{"formula": "amorphous SiO₂ containing 1.4 free OH per nm²", "case": "ligand transfer O* + TiF4 → O-TiF3* + F*, which hands F to a top Si atom (originally bonded to 4 O), in-plane supercell area: 1.45 nm2", "xc": "transition-state theory on r2SCAN+rVV10", "remark": "not checked against measurements; a higher saddle may lie on the way; one patch of a glass that a learned potential made; the barrier may be largely the molecule's release from another site; the site is in a strained three-membered ring; the surface is metastable, as it has a lower form", "lg(r/s⁻¹) per free surface site at 150 °C, starting from the gas at a pressure of 1 Torr": 3.6, "lg(r/s⁻¹) per free surface site at 250 °C, starting from the gas at a pressure of 1 Torr": 3.0, "lg(r/s⁻¹) per free surface site at 350 °C, starting from the gas at a pressure of 1 Torr": 2.6, "lg(k/s⁻¹) at 150 °C, reactant already adsorbed": 3.9, "lg(k/s⁻¹) at 250 °C, reactant already adsorbed": 5.4, "lg(k/s⁻¹) at 350 °C, reactant already adsorbed": 6.4}
{"formula": "clean Si(001)-2×1", "case": "reaction SiH4(g) → SiH3* + H* (dissociative adsorption) at the two atoms of one dimer (bare Si and bare Si), 2.36 nm² cell", "xc": "transition-state theory on rev-vdW-DF2//r2SCAN+rVV10", "remark": "r2SCAN+rVV10 missed its lab check on barriers", "log rate (base 10, s⁻¹ per free site) with the gas at 1 Torr as the initial state, at 400 °C": 2.8, "log rate (base 10, s⁻¹ per free site) with the gas at 1 Torr as the initial state, at 600 °C": 2.9, "log rate (base 10, s⁻¹ per free site) with the gas at 1 Torr as the initial state, at 800 °C": 3.0, "log rate (base 10, s⁻¹ per free site) with the gas at 1 Torr as the initial state, at 1000 °C": 3.1, "common logarithm of the rate constant in s⁻¹ for the adsorbed reactant to cross the barrier at 400 °C": 9.8, "common logarithm of the rate constant in s⁻¹ for the adsorbed reactant to cross the barrier at 600 °C": 10.3}
{"formula": "otherwise Cl-covered Ge(001)-2×1", "case": "reaction SiH4(g) → SiH3* + H* (dissociative adsorption) at the two atoms of one dimer (bare Ge and bare Ge), 2.56 nm² cell", "xc": "transition-state theory on HSE06-D3(BJ)//r2SCAN+rVV10 with a ωB97M-V cluster correction", "remark": "r2SCAN+rVV10 missed its lab check on barriers", "log rate (base 10, s⁻¹ per free site) with the gas at 1 Torr as the initial state, at 300 °C": 1.3, "log rate (base 10, s⁻¹ per free site) with the gas at 1 Torr as the initial state, at 400 °C": 1.6, "log rate (base 10, s⁻¹ per free site) with the gas at 1 Torr as the initial state, at 500 °C": 1.9}
{"formula": "H-passivated Si₀.₅Ge₀.₅(001)-2×1, except at the reaction site, pseudomorphic to Si with −2.0% in-plane strain", "case": "reaction Ge2H6(g) → GeH3* + GeH3* (dissociative adsorption) at the two atoms of one dimer (bare Ge and bare Ge), 2.36 nm² simulation cell", "xc": "transition-state theory on rev-vdW-DF2//r2SCAN+rVV10", "remark": "r2SCAN+rVV10 missed its lab check on barriers; one random arrangement of the alloy", "log rate (base 10, s⁻¹ per free site) with the gas at 1 Torr as the initial state, at 400 °C": -2.7, "log rate (base 10, s⁻¹ per free site) with the gas at 1 Torr as the initial state, at 600 °C": -1.7, "log rate (base 10, s⁻¹ per free site) with the gas at 1 Torr as the initial state, at 800 °C": -1.0, "log rate (base 10, s⁻¹ per free site) with the gas at 1 Torr as the initial state, at 1000 °C": -0.6, "common logarithm of the rate constant in s⁻¹ for the adsorbed reactant to cross the barrier at 400 °C": 5.3, "common logarithm of the rate constant in s⁻¹ for the adsorbed reactant to cross the barrier at 600 °C": 6.9}
{"formula": "β-Si3N4(0001) with 6.0 NH2 and 6.0 NH per nm²", "case": "etch step (*N)2(*NH)Si(NH2) + SF4(g) → (*N)2(*NH)SiF + SF3(NH2)(g) (SF4 replacing NH2), 1.50 nm² cell", "xc": "transition-state theory on HSE06-D3(BJ)//r2SCAN+rVV10", "remark": "r2SCAN+rVV10 missed its lab check on barriers", "lg(r/s⁻¹) per free surface site at 25 °C, starting from the gas at a pressure of 1 Torr": -15.8, "lg(r/s⁻¹) per free surface site at 250 °C, starting from the gas at a pressure of 1 Torr": -9.1, "lg(r/s⁻¹) per free surface site at 600 °C, starting from the gas at a pressure of 1 Torr": -5.4, "lg(k/s⁻¹) at 25 °C, reactant already adsorbed": -12.1, "lg(k/s⁻¹) at 250 °C, reactant already adsorbed": -2.0, "lg(k/s⁻¹) at 600 °C, reactant already adsorbed": 3.3}
{"formula": "amorphous HfO2 with 6.7 F per nm²", "case": "ligand transfer F* + SnCl4 → Cl* + SnFCl3, which hands Cl to a top Hf atom (originally bonded to 5 F and 1 O), 1.19 nm² cell", "xc": "transition-state theory on rev-vdW-DF2//r2SCAN+rVV10", "remark": "r2SCAN+rVV10 missed its lab check on barriers; a higher saddle may lie on the way; a lower path may exist; one patch of a glass that a learned potential made; the barrier may be largely the molecule's release from another site; the products lie above the transition state; the surface is metastable, as it has a lower form", "lg(r/s⁻¹) per free surface site at 150 °C, starting from the gas at a pressure of 1 Torr": -0.5, "lg(r/s⁻¹) per free surface site at 250 °C, starting from the gas at a pressure of 1 Torr": -0.5, "lg(r/s⁻¹) per free surface site at 350 °C, starting from the gas at a pressure of 1 Torr": -0.4, "lg(k/s⁻¹) at 150 °C, reactant already adsorbed": 2.3, "lg(k/s⁻¹) at 250 °C, reactant already adsorbed": 4.1, "lg(k/s⁻¹) at 350 °C, reactant already adsorbed": 5.4}
{"formula": "clean TiO₂(110) (rutile)", "case": "etch step CH3F(g) → CH3 (on 1 O) + F (on 1 Ti) (CH3F breaking its C-F bond), in-plane supercell area: 1.15 nm2", "xc": "transition-state theory on r2SCAN+rVV10", "remark": "not checked against measurements; sensitive to the slab's thickness", "lg(r/s⁻¹) per free surface site at 250 °C, starting from the gas at a pressure of 1 Torr": -8.7, "lg(r/s⁻¹) per free surface site at 600 °C, starting from the gas at a pressure of 1 Torr": -4.4, "lg(k/s⁻¹) at 25 °C, reactant already adsorbed": -17.8, "lg(k/s⁻¹) at 250 °C, reactant already adsorbed": -5.1, "lg(k/s⁻¹) at 600 °C, reactant already adsorbed": 1.7}
{"formula": "clean Si(001)-2×1, with one C atom just under the site", "case": "reaction AsH3(g) → AsH2* + H* (dissociative adsorption) at the two atoms of one dimer (bare Si and bare Si), 2.36 nm² cell", "xc": "transition-state theory on RPBE//r2SCAN+rVV10", "remark": "r2SCAN+rVV10 missed its lab check on barriers", "log rate (base 10, s⁻¹ per free site) with the gas at 1 Torr as the initial state, at 400 °C": 0.6, "log rate (base 10, s⁻¹ per free site) with the gas at 1 Torr as the initial state, at 600 °C": 1.1, "log rate (base 10, s⁻¹ per free site) with the gas at 1 Torr as the initial state, at 800 °C": 1.4, "log rate (base 10, s⁻¹ per free site) with the gas at 1 Torr as the initial state, at 1000 °C": 1.7, "common logarithm of the rate constant in s⁻¹ for the adsorbed reactant to cross the barrier at 400 °C": 9.7}
{"formula": "clean GaN(10-10)", "case": "reaction N2H4(g) → NH2* + NH2* (dissociative adsorption; NH2 goes to the Ga atom and NH2 to the N atom) at two top atoms that surface each other across a trough (bare Ga and bare N), 1.32 nm² cell", "xc": "transition-state theory on HSE06-D3(BJ)//r2SCAN+rVV10", "remark": "r2SCAN+rVV10 missed its lab check on barriers", "log rate (base 10, s⁻¹ per free site) with the gas at 1 Torr as the initial state, at 700 °C": -1.4, "log rate (base 10, s⁻¹ per free site) with the gas at 1 Torr as the initial state, at 900 °C": -0.7, "log rate (base 10, s⁻¹ per free site) with the gas at 1 Torr as the initial state, at 1100 °C": -0.2, "common logarithm of the rate constant in s⁻¹ for the adsorbed reactant to cross the barrier at 700 °C": 0.4, "common logarithm of the rate constant in s⁻¹ for the adsorbed reactant to cross the barrier at 900 °C": 2.9, "common logarithm of the rate constant in s⁻¹ for the adsorbed reactant to cross the barrier at 1100 °C": 4.6}
{"formula": "clean Si₀.₇₅Ge₀.₂₅(001)-(2×1) surface of a layer commensurate with the silicon lattice (−1.0% in-plane strain)", "case": "reaction SiH4(g) → SiH3* + H* (dissociative adsorption; SiH3 goes to the Ge atom and H to the Si atom) at the two atoms of one dimer (bare Si and bare Ge), 2.36 nm² simulation cell", "xc": "transition-state theory on r2SCAN+rVV10", "remark": "this method missed its lab check on barriers; one random arrangement of the alloy", "log rate (base 10, s⁻¹ per free site) with the gas at 1 Torr as the initial state, at 400 °C": 2.8, "log rate (base 10, s⁻¹ per free site) with the gas at 1 Torr as the initial state, at 600 °C": 2.9, "log rate (base 10, s⁻¹ per free site) with the gas at 1 Torr as the initial state, at 800 °C": 3.0, "log rate (base 10, s⁻¹ per free site) with the gas at 1 Torr as the initial state, at 1000 °C": 3.1, "common logarithm of the rate constant in s⁻¹ for the adsorbed reactant to cross the barrier at 400 °C": 9.5, "common logarithm of the rate constant in s⁻¹ for the adsorbed reactant to cross the barrier at 600 °C": 10.2}